Compound, Case, Theory, Remark, Result
"freestanding (010)-oriented ZrO₂ thin film 6 cation layers thick, cut from the ferroelectric orthorhombic Pca2_1 phase", "polar c axis, 2×1 surface cell (54 Å²), unpassivated, 2 La_Zr + 1 V_O per cell, La in the subsurface (second) cation layer", LDA on r2SCAN+rVV10 geometries, not checked against measurements, La doping energy ΔE with uptake of La₂O₃ (hexagonal) and release of ZrO₂ (monoclinic) -0.187 eV per La; doping-induced shift of the dopant-side vacuum level relative to the far-side vacuum level -0.61 eV
"free-standing Hf₀.₅Zr₀.₅O₂ slab (parent phase: tetragonal P42/nmc, orientation: (101), cation layers: 6)", "indexed on a 3.6 × 3.6 × 5.2 Å cell, Hf and Zr in alternate planes, 1×2 cell, bare, doped with 2 La for Hf and 1 O vacancy per 90 Å² cell, dopants in the outermost cation layer at the face with the lower vacuum level before doping", LDA on r2SCAN+rVV10 geometries, not checked against measurements, La doping energy ΔE with uptake of La₂O₃ (hexagonal) and release of HfO₂ (monoclinic) -1.509 eV per La; Δ(ΔE_vac) on doping (higher minus lower vacuum-level face of the undoped film) 0.65 eV
"free-standing GeO₂(110) thin film (rutile, P42/mnm, 6 cation layers)", "La-doped on Ge sites in a 2×1 cell, 2 La and 1 O vacancy per 36 Å² cell, bare, dopants in the middle layers", r2SCAN+rVV10, not checked against measurements, solution energy (taking up hexagonal La2O3 and giving off rutile GeO2) 0.831 eV per La; size of the change in the vacuum-level discontinuity caused by doping 1.75 eV
"freestanding (010)-oriented HfO₂ thin film 6 cation layers thick, cut from the ferroelectric orthorhombic Pca2_1 phase", "polar axis c, 2×1 cell, bare, doped with 2 La for Hf and 1 O vacancy per 53 Å² cell, dopants in the second cation layer at the face with the higher vacuum level before doping", r2SCAN+rVV10, not checked against measurements, La doping energy ΔE with uptake of La₂O₃ (hexagonal) and release of HfO₂ (monoclinic) -0.466 eV per La; Δ(ΔE_vac) on doping (higher minus lower vacuum-level face of the undoped film) -0.46 eV